compound & space group & functional & density of states effective mass for electrons [m₀] & effective DOS N$_c$ (T = 300 K) [cm⁻³] & energy difference between the first and second conduction bands [eV] & effective mass of a hole (m*$_h$) [m₀] & m$_h$* (DOS) [m₀] & hole effective density of states (Nv) at 300 K [cm⁻³] \\
\hline
C$_{16}$H$_{10}$ClN$_3$O$_2$Zn & P2$_1$/m & r2SCAN+rVV10 & 2.6 & 1e+20 & 0.04 & 2.1 & 3.0 & 1.3e+20 \\